First-principles data

Crystal & System & Method & Remark & Work function [eV] \\
\hline
GeSb$_{2}$Se$_{2}$Te$_{2}$ & Bi$_{Te}$ (3-fold site) in a sheet, 1 in 8 & DFT (PBE) & doubtful & 4.72 \\